First-principles data

strained cells' stresses (r²SCAN+rVV10) predicts that CdSb2 (P21/c) has a longitudinal modulus used as AMSET input of 59 GPa.

r2SCAN gives beta1-NiZn (P4/mmm) an enthalpy of formation of -0.25 eV atom⁻¹.

r2SCAN predicts that W2MnB2 (Immm, #71) has a maximum on-site magnetic moment of 2.00 Bohr magnetons, a magnetization of 0.46 T, an absolute value of the spin polarization at E_F of 3 % and a FM stabilisation energy against the most favourable competing order of 11.3 meV per magnetic atom.

r2SCAN gives the (02-21) facet of CoAlSi6 (R-3, #148) (spin-unpolarized) a WF of 4.43 eV.